Simulation summary

According to HSE06, P incorporated on the Si sublattice (P_Si) in C40 MoSi2 (remark: a further charge may be stable; this method missed its lab check) has a highest stable charge of 1 e and a lowest stable charge of 0.00 e. According to HSE06, Cr on Al's site in ScAl7N8 (Cm) (an ordered alloy, on the 2a site with 4 N neighbours at a mean 1.91 Å) (remark: this method missed its lab check) has a highest stable charge of 2 e and a lowest stable charge of -2 e. At the r2SCAN with HSE06 band edges level, a Co interstitial defect (Co_i) in monoclinic ZrO2 (P21/c) (remark: a lower state may be missing; the carriers may be the host's own; a charge may not be stable) shows a highest stable charge of 4 e. At the DD-RSH-CAM level, interstitial F in Dy2O3 (Ia-3) (remark: a lower state may be missing; a charge may not be stable; a further charge may be stable; this method missed its lab check) shows a highest stable charge of 1 e. At the r2SCAN with HSE06 band edges level, Ca incorporated on the Ga sublattice (Ca_Ga) in wurtzite GaN (remark: a further charge may be stable; this method missed its lab check) shows a highest stable charge of 0.00 e and a lowest stable charge of -1 e. According to r2SCAN+rVV10 with HSE06 band edges, a Fe interstitial defect (Fe_i) in 2H-WSe2 (remark: a lower state may be missing) has a highest stable charge of 1 e and a lowest stable charge of -1 e. According to HSE06, Ga incorporated on the W sublattice (Ga_W) in tungstenite (WS2) (P63/mmc) (remark: a lower state may be missing; not checked against measurements) has a highest stable charge of 0.00 e. At the r2SCAN with HSE06 band edges level, a Ru interstitial defect (Ru_i) in rhombohedral LiNbO3 (R3c) (remark: a lower state may be missing; a further charge may be stable; the carriers may be the host's own; a charge may not be stable) shows a highest stable charge of 6 e.